Calculated properties

crystal  case  method  remark  result
adsorbate-free Ru(0001)  band of the symmetric C-H stretch of CH3 bonded to three Ru (one mode per cell) at the reacting site after the step NMe2* → NMe* + CH3* (earlier: NMe2 is adsorbed alone), cell area 1.0 nm²  rev-vdW-DF2  such values missed their lab check in r2SCAN+rVV10; the product may have lower forms  harmonic vibrational frequency 2696 1/cm
amorphous 1:1:2 indium-gallium-zinc oxide  O atom (of a hydroxyl; neighbours Zn at 1.94 Å (which has 4 O), Zn at 2.14 Å (5 O), Zn at 2.16 Å (4 O); H at 0.967 Å; 0.97 Å from the defect) at interstitial H (charge +1; as a hydroxyl; nearest metals Zn at 2.5 Å, Zn at 2.6 Å, Zn at 2.6 Å, Zn at 2.9 Å and Zn at 3.0 Å), convolved with a 1 eV broadening function, energies calibrated on the observed peak of ZnO  LAK with a full core hole on r2SCAN geometries  such values missed their lab check; a learned potential made the glass; includes a lasting rearrangement of the glass  O K-edge absorption threshold (taken at a cross-section of 0.25 Mb) 532.86 eV; O K-edge XAS centroid (528–548 eV) 539.27 eV; X-ray absorption peak energy E_p (O K edge, 1st of 4 peaks) 535.8 eV; energy of the 2nd of 4 peaks in the O K-edge XANES 537.4 eV; O K-edge absorption peak energy (3rd of 4 peaks) 543.5 eV; O K-edge XANES peak energy (peak 4 of 4) 546.2 eV
rock-salt magnesium oxide  Na–Ti complex (Na_Mg–Ti_Mg), charge -1, spin 1, about C2v symmetry, nucleus: Ti with 6 O at 2.13 to 2.20 Å, part of the defect and with the most spin  r2SCAN on HSE06 geometries  -  atomic spin population (Voronoi partitioning) 1.667 electrons
clean (101̄0) surface of wurtzite ZnO  surface Zn atom (bonded to 3 O, and to C of the adsorbate; 0.2 Å above the adsorbate-free surface's top heavy atom) beside the adsorbed product of the step AlMe3 → AlMe2* + Me*, surface coverage 0.75 nm⁻²  HSE06 ΔSCF on r2SCAN+rVV10 geometries  its lab check passed, but had no case like this; the product may have lower forms  ΔE_B(Zn 2p3/2) relative to the substrate line -0.20 eV